interstitial O near the interface of SiO2 on the polar faces of 4H-SiC, 4.9 Å into the 4H-SiC from interface 2, the C face, (000-1), of 4H-SiC against SiO2, bonded to 1 C + 2 Si at charge +2, bonded to 3 Si at charge -2 by HSE (remark: one site in one model; this method missed its lab check) -> trap energy ET − EV for the 0/-2 transition, with respect to the a-SiO₂ valence band 5.23 eV, trap depth below the conduction band of amorphous SiO₂, 0/-2 transition 2.25 eV
germanium vacancy close to the Ge(001)/SiO₂ interface, 4.9 Å on the Ge side of interface 1, site bonded to 4 Ge atoms by HSE (remark: one site in one model; one charge is only metastable; not converged with the cell's size; this method missed its lab check) -> trap energy ET − EV for the -2/-3 transition, with respect to the a-SiO₂ valence band 4.09 eV, trap depth below the conduction band of amorphous SiO₂, -2/-3 transition 3.38 eV